Compound; Case; Method; Remark; Result
amorphous In-Ga oxide (In:Ga = 1:1); O atom (bonded to 2 In and 1 Ga at 1.83 to 2.16 Å), defect-free, quenched sample 7; r2SCAN with semicore states; "such values missed their lab check; a learned potential made the glass"; quadrupole coupling C_Q of ¹⁷O 6.14 MHz
amorphous In-Ga mixed oxide with a molar In-to-Ga ratio of 2:1; O atom (bonded to 3 In and 1 Ga at 2.08 to 2.17 Å), pristine structure from quench run 6; LAK on r2SCAN geometries; "such values missed their lab check; a learned potential made the glass"; quadrupole coupling C_Q of ¹⁷O 0.53 MHz
amorphous In-Ga oxide (In:Ga = 1:2); "O atom (bonded to 1 In and 2 Ga; 3.63 Å from the defect) at an O vacancy holding two H (charge +2; as one H on metal and a hydroxyl; the missing O was bonded to 3 Ga; nearest metals Ga at 1.8 Å, Ga at 2.3 Å, Ga at 2.7 Å, Ga at 3.0 Å and Ga at 3.0 Å)"; HSE06 on r2SCAN geometries; "such values missed their lab check; a learned potential made the glass"; quadrupole coupling C_Q of ¹⁷O 6.25 MHz
amorphous InGaZnO_x (In/Ga/Zn molar ratio 1/2/1); "O atom (bonded to 1 In and 2 Ga; 3.25 Å from the defect) at an O vacancy holding two H (charge +2; as one H on metal and a hydroxyl; the missing O was bonded to 2 Ga and 1 Zn; nearest metals Ga at 1.7 Å, Zn at 2.1 Å, Ga at 2.9 Å, Ga at 3.1 Å and Zn at 3.3 Å)"; DFT-r2SCAN; "such values missed their lab check; a learned potential made the glass; includes a lasting rearrangement of the glass"; "quadrupole coupling C_Q of ¹⁷O 4.90 MHz; field-gradient asymmetry η 0.37"
amorphous InGaZnO_x (In/Ga/Zn molar ratio 3/1/1); "O atom (bonded to 1 In and 2 Ga; to 2 In and 2 Ga without the defect; 3.76 Å from the defect) at interstitial H (charge -1; as a hydroxyl; nearest metals Ga at 2.5 Å, In at 2.6 Å, In at 2.6 Å, Ga at 2.6 Å and In at 3.1 Å)"; DFT-r2SCAN; "such values missed their lab check; a learned potential made the glass; metals trap two of the electrons, and in HSE06 such forms are almost never as stable as charge +1"; "quadrupole coupling C_Q of ¹⁷O 5.20 MHz; field-gradient asymmetry η 0.32"
amorphous Ga-Zn oxide (Ga:Zn = 1:5); "O atom (bonded to 1 Ga and 2 Zn; 3.07 Å from the defect) at an O vacancy (charge +2; the missing O was bonded to 4 Zn; nearest metals Zn at 2.1 Å, Zn at 2.4 Å, Zn at 2.6 Å, Zn at 3.0 Å and Ga at 3.2 Å)"; LAK on r2SCAN geometries; "such values missed their lab check; a learned potential made the glass; includes a lasting rearrangement of the glass"; quadrupole coupling C_Q of ¹⁷O 2.44 MHz
am-In2O3; "O atom (bonded to 4 In; 2.82 Å from the defect) at interstitial H (charge +1; as a hydroxyl; nearest metals In at 2.4 Å, In at 2.4 Å, In at 2.5 Å, In at 2.7 Å and In at 3.5 Å)"; LAK on r2SCAN geometries; "such values missed their lab check; a learned potential made the glass; the structure isn't a minimum in HSE06"; quadrupole coupling C_Q of ¹⁷O -1.41 MHz
amorphous InGaZnO_x (In/Ga/Zn molar ratio 3/2/1); "O atom (bonded to 1 In and 2 Ga; 3.71 Å from the defect) at interstitial H (charge -1; as H on metal; nearest metals Zn at 1.7 Å, In at 1.8 Å, In at 2.6 Å, In at 3.3 Å and Ga at 3.7 Å)"; LAK on r2SCAN geometries; "such values missed their lab check; a learned potential made the glass; usually not the lowest form at this charge"; quadrupole coupling C_Q of ¹⁷O 4.20 MHz